First-principles data

* B at the symmetric Σ17 [001] tilt grain boundary with (530) boundary plane in bcc W, Γ = 1/0.88 atoms/nm²: RPBE (remark: the same calculation in r2SCAN missed its lab check) E_seg,min (from a bulk W interstitial site, negative if bound) -3.60 eV